Ti₆As₂O (space group No. 12)
functional: PBEsol+DMFT
maximum long-time d-shell magnetic moment in the paramagnetic phase: 0.213 Bohr magnetons
largest instantaneous d-electron local moment: 1.669 Bohr magnetons
effective mass enhancement: 1.263

CoPt₃ (space group No. 221), (111) face, slab thickness = 11.1 Å
functional: vdW-DF-cx+SOC
calculated band gap E_g: 0.00 eV

ordered Sn₀.₄₅Ge₀.₁₅Si₀.₄ (space group No. 5)
functional: PBEsol
remark: doubtful: it relaxed to a cell whose proportions differ from the given one's by over 8%
ΔH_mix relative to Ge₃Si₂ (Imm2) and Sn₃Si₂ (Imm2): 12.16 meV per atom

Sr₂ScBiO₆ (space group No. 14), Y on the Sr site (Y_Sr), 1-in-8 replacement
functional: SevenNet-l3i5+D3(BJ) (machine-learned potential)
energy of substitution: -1.80 eV

In3AlN3P (space group Cm), (010) surface, 3.6 Å film
functional: r2SCAN
surface energy: 1.39 J/m²

Ni₂PtF₈ (space group No. 12), (001) face, slab thickness = 12.5 Å
functional: r2SCAN
remark: not the ground state
surface energy: 0.23 J/m²

TlCrF₆ (space group No. 148)
functional: DD-PBE0
calculated maximum gap around the Fermi energy: 4.219 eV
calculated HOMO-LUMO gap: 4.219 eV
maximum spin magnetic moment on a single atom: 2.852 Bohr magnetons

Ni₂In₃ (space group No. 164), Lu on the In site (Lu_In) (11-fold site), 1-in-18 replacement
functional: optB88-vdW
mean density of states in a window of roughly ±0.4 eV centred on E_F: 0.368 states/eV per atom

ordered LiGaSe₀.₅Te₁.₅ (space group No. 5)
functional: TASK
electron band mass: 0.59 m₀

BaGaGeSb₃ (space group No. 11)
functional: MS2
remark: doubtful: it includes the strain energy of another functional's geometry
ΔE_f: -0.28 eV atom⁻¹

ordered K₀.₆Na₀.₄I (space group No. 71)
functional: HSE06
calculated band gap E_g: 4.66 eV

Mn₃Rh (space group No. 221), (111) face, slab thickness = 4.1 Å
functional: PBEsol
surface energy: 2.56 J/m²

Ti₃Ru₂ (space group No. 123), (101) face, slab thickness = 11.9 Å
functional: r2SCAN
average distance from each atom to its closest neighbor: 2.575 Å
film thickness measured between the outermost atomic centers: 11.23 Å
minimum interatomic distance: 2.375 Å

Ti8Ta (space group I4/mmm), (110) surface, 12.2 Å film
functional: MS-PBEl
E_vac − E_F: 3.92 eV

ordered Ba₀.₅Sr₀.₅GaAl (space group No. 99), neutral interstitial H atom (Hᵢ), 24-atom supercell, referenced to the pure elements
functional: PET-OMat-S (machine-learned potential)
ΔE_f: -0.32 eV

SrTa₄O₁₁ (space group No. 182), S on the O site (S_O) (site 2 of 3), 1-in-22 replacement
functional: HSE06
c: 12.29 Å
average of the 2 shortest interatomic distances from the doping site: 2.353 Å
relative change in volume per atom: 3.417 %

ZnB₂CrO₆ (space group No. 148), neutral Zn vacancy (V_Zn), 40-site supercell
functional: PBEsol
mean density of states in a window of roughly ±0.4 eV centred on E_F: 0.282 states/eV per atom
degree of spin polarisation around E_F: 99.95 %
net spin magnetic moment per cell: 6 Bohr magnetons
maximum spin magnetic moment on a single atom: 1.787 Bohr magnetons

Rh₃NiZn₄ (space group No. 123), Au on the Rh site (Au_Rh) (8-fold site), 1-in-12 replacement
functional: r2SCAN+SOC
remark: doubtful
mean density of states in a window of roughly ±0.4 eV centred on E_F: 0.482 states/eV per atom

Hf₆CN₂ (space group No. 162), (11-20) face, slab thickness = 5.6 Å
functional: PBEsol
E_vac − E_F: 3.39 eV

diamond cubic Si (space group Fd-3m)
functional: r2SCAN
lattice parameter a: 5.440 Å
lab value: a = 5.43 Å (diamond, 300 K)

TiWPt2Al4 (space group Pmm2), In substituting for Al (site 2 of 4), 1 in 16
functional: r2SCAN+SOC
remark: doubtful: it includes the strain energy of another functional's geometry
energy of substitution: 1.35 eV

Al₃PAsSb (space group No. 156), neutral As vacancy (V_As) (site 1 of 2), 48-atom supercell, referenced to the pure elements
functional: PET-OMat-S+D3(BJ) (machine-learned potential)
ΔE_f: 3.79 eV

In4GaPSb4 (space group Cm), neutral Sb-on-In antisite (site 1 of 4), 30-atom cell
functional: r2SCAN
average displacement of first-nearest-neighbor atoms away from the defect site: 0.095 Å
largest host-atom relaxation distance: 0.257 Å

K₂TiRuO₆ (space group No. 225), neutral O vacancy (V_O), 40-site supercell
functional: HSE12s
mean density of states in a window of roughly ±0.4 eV centred on E_F: 0.283 states/eV per atom